crystal & space group & system & functional & remark & result \\
\hline
Ti2TaFe & P4/mmm & neutral C interstitial, 32-atom cell & r²SCAN+rVV10 & - & electronic DOS in a window of about ±0.4 eV centered on the Fermi energy 0.688 states/eV per atom \\
Ta2CN & P-3m1 & neutral C vacancy, 32-atom cell & optB88-vdW & - & electronic DOS in a window of about ±0.4 eV centered on the Fermi energy 0.439 states/eV per atom \\
tetragonal Sc3ZrSn2 & No. 115 & neutral Zr vacancy defect, 24-atom cell & HSE & doubtful: the average over energy may be far from the value at the Fermi level itself, and can even change the other way & electronic DOS in a window of about ±0.4 eV centered on the Fermi energy 0.581 states/eV per atom \\
Ti5Al2C3 & R-3m & N substituting for C (site 2 of 2), 16.7% N & GGA-PBEsol & - & electronic DOS in a window of about ±0.4 eV centered on the Fermi energy 0.363 states/eV per atom \\
orthorhombic Co5Pt2Pd & No. 25 & substitutional Au impurity at the Pt site (next to 6 Co, 4 Pd and 2 Pt), 1 in 8 & r²SCAN & - & electronic DOS in a window of about ±0.4 eV centered on the Fermi energy 0.818 states/eV per atom; spin polarisation in the vicinity of the Fermi level -64.31 %; total magnetization of the cell 43.25 Bohr magnetons; largest single-site spin moment (m_max) 2.127 Bohr magnetons \\
Zr2MoB6 & P6/mmm & Sc substituting for Zr, 1 in 12 & LDA & - & electronic DOS in a window of about ±0.4 eV centered on the Fermi energy 0.366 states/eV per atom \\
tetragonal Co4NiSi5 & No. 83 & - & r²SCAN & - & electronic DOS in a window of about ±0.4 eV centered on the Fermi energy 0.391 states/eV per atom; spin polarisation in the vicinity of the Fermi level -46.34 %; largest single-site spin moment (m_max) 0.819 Bohr magnetons \\
mitrofanovite Pt3Te4 & R-3m & Lu substituting for Pt (next to 6 Te), 1 in 21 & GGA-PBEsol & - & electronic DOS in a window of about ±0.4 eV centered on the Fermi energy 0.367 states/eV per atom \\